First-principles data

PBEsol+DMFT gives PbMn2I6 (C2/m) a largest persistent d-electron local moment in the paramagnet of 4.879 Bohr magnetons and a largest equal-time local magnetic moment of any d shell of 4.891 Bohr magnetons.
HLE17 gives Cu2NiSiO4 (P2/m) (+1.6% uniaxial strain along [001]) a maximum site-projected spin moment of 1.548 Bohr magnetons.
DFT (r2SCAN) predicts that Sr$_3$Fe$_2$PbO$_9$ (P-3m1) has a density ρ of 6.452 g/cm3, a mean nearest-neighbour distance of 2.085 Å and an a-axis length of 5.585 Å.
rMS-RPBEl predicts that HfZnIn$_2$ (P4/mmm) has a calculated band gap of 0.00 eV.
hybrid DFT (HSE06) predicts that Mg$_2$Cd$_2$HgTe$_5$ (R3m) (-3.6% biaxial strain in the (0001) plane) has a volume per atom of 33.2 Å3/atom.
r²SCAN+D3(BJ) gives Mg2SnO4 (Pbam) an average high-frequency dielectric constant of 3.322 and a static refractive index n(0) averaged over directions of 1.823.
MACE-MPA-0 (machine-learned potential) predicts that BaSr (Cmmm) has an enthalpy of formation of 0.01 eV atom⁻¹.
DFT (PBEsol) predicts that Mg2HgZn2Te5 (R3m) has a Debye temperature derived from elastic moduli of 178.1 K.